r²SCAN+rVV10 predicts that SiF2 adsorbed on the hydrogen-terminated Si0.5Ge0.5(100) surface with a (2×1) dimer reconstruction and a single H on each dimer atom (coverage 0.82 per nm², reacted: its Si on 1 Ge and 1 Si, inserted into a surface bond, and in the surface 1 Ge-Si bond opened) (remark: not checked against measurements; one random arrangement of the alloy; other products may be lower) has a ΔE_ads, reactive, from the gas phase (exothermic < 0) of -2.00 eV.
PBEsol on r²SCAN geometries predicts that the halfway point of the 1/2[1-11](110) slip path in a random bcc W0.75Ta0.25 alloy (without solute segregation) (remark: not checked against measurements) has a GSF energy of 1805 mJ/m².
HSE predicts that an intact O2 molecule in the interstitial space of amorphous In–Ga–Zn oxide (In/Ga/Zn = 2/1/2) (adjacent to a void, where the 0 charge state is a spin-triplet O2 molecule with one O coordinated to Zn at 2.36 Å and the other to no cation, EF at the conduction band edge, with respect to gaseous O2) (remark: a learned potential made the glass; not checked against measurements, and a related check on crystals missed; without dispersion; one site in one model) has an energy of formation for charge state 0 of 1.39 eV, an energy of formation for charge state -1 of 1.02 eV and an energy of formation for charge state -2 of 0.84 eV.
transition-state theory on HSE06-D3(BJ)//r²SCAN+rVV10 gives the reaction Ge-H* + SiH2Cl2 → Ge-Cl* + SiH3Cl on germanium (100) surface, 2×1 dimer reconstruction, with one hydrogen atom on each dimer atom (cell footprint 1.28 nm², gas pressure set to 10 Pa) (remark: r2SCAN+rVV10 missed its lab check on sticking probabilities) an activation energy for reaction out of the adsorbed state from the Arrhenius equation at 250 °C of 1.33 eV, a log k (base 10, k in s⁻¹) for the surface reaction from the adsorbed state at 250 °C of -0.6, a log kb (base 10, backward reaction, s⁻¹) at 250 °C of 0.8 and a log10 of the reaction probability per surface collision at 250 °C of -13.0.